We ran DFT (PBE) on Cd₃Zr₅ (space group P6₃/mcm) and found that its density is 7.36 g/cm^3, its energy above the convex hull of competing phases is 121 meV/atom, its cohesive energy is 4.15 eV per atom and its electronic DOS g(EF) is 1.09 per eV per atom.
When PbPtTh (space group F4̄3m) is calculated with r2SCAN meta-GGA, the density is 13.04 g/cm^3, the energy above the convex hull of competing phases is -75 meV/atom and the cohesive energy is 5.85 eV per atom.
When GdNiBi (space group F-43m) is calculated with r2SCAN meta-GGA, the density is 10.32 g/cm^3, the energy above the convex hull of competing phases is 4 meV/atom and the cohesive energy is 4.37 eV per atom.
We ran r2SCAN+U on Li2CoTiO4 (space group C2) and found that its density is 4.27 g/cm^3 and its energy above the convex hull of competing phases is 42 meV/atom.
When Co₂Na₅S₅ (space group I4mm) is calculated with r2SCAN meta-GGA, the density is 2.63 g/cm^3, the energy above the convex hull of competing phases is 46 meV/atom, the cohesive energy is 3.43 eV per atom and the electronic DOS g(EF) is 0.19 per eV per atom.
When Be₂O₇P₂ (space group C2/m) is calculated with r2SCAN+rVV10, the density is 2.31 g/cm^3 and the cohesive energy is 5.81 eV per atom.
We ran r2SCAN meta-GGA on CFe₂SiTh (space group Cmcm) and found that its density is 8.65 g/cm^3, its energy above the convex hull of competing phases is -21 meV/atom, its cohesive energy is 5.92 eV per atom and its electronic DOS g(EF) is 0.45 per eV per atom.
We ran DFT (PBE) on CeYS2 (space group R-3m) and found that its density is 5.47 g/cm^3, its energy above the convex hull of competing phases is -7 meV/atom, its cohesive energy is 5.73 eV per atom and its electronic DOS g(EF) is 1.29 per eV per atom.
We ran r2SCAN meta-GGA on W8Os2C7 (space group R-3m) and found that its density is 16.98 g/cm^3, its cohesive energy is 7.89 eV per atom and its electronic DOS g(EF) is 0.295 per eV per atom.
When CrLiO₄V₂ (space group C2/c) is calculated with r2SCAN+U, the density is 4.99 g/cm^3 and the energy above the convex hull of competing phases is 23 meV/atom.
When CsBiF6 (space group R-3) is calculated with r2SCAN meta-GGA, the density is 5.06 g/cm^3, the energy above the convex hull of competing phases is -128 meV/atom and the cohesive energy is 3.44 eV per atom.
When As₄KNaRh₄ (space group P4/mmm) is calculated with r2SCAN meta-GGA, the density is 6.31 g/cm^3, the energy above the convex hull of competing phases is 0 meV/atom, the cohesive energy is 4.18 eV per atom and the electronic DOS g(EF) is 0.30 per eV per atom.